Computed values

Compound, Space group, Functional, Remark, Formation energy [eV per atom]
trigonal Al5AsGa3N7, P3m1, r2SCAN, -, -1.03
trigonal MoSSe7W3, P3m1, LDA, doubtful: it includes the strain energy of another functional's geometry, -0.63
tetragonal AgCdHgS4Si, I-4, PBEsol, -, -0.32
orthorhombic GeO4Ti, Cmmm, SCAN, -, -2.62
Mo2Se3Te, P-6m2, r²SCAN+D3(BJ), -, -0.63
tetragonal Rh2Si2U, I4/mmm, r2SCAN, -, -0.98
MoCr3Al2C2, P3m1, TM, -, -0.17
Pb2Cd3SeTe4, I4mm, PBEsol, -, -0.30